Computed values

triclinic ZnGa₃ON₃ [P1, no. 1] by r²SCAN+rVV10 → magnetic moment per atom 0.0 μB/atom
MnNi5 [Cmmm] by revTPSS → magnetic moment per atom 1.1 μB/atom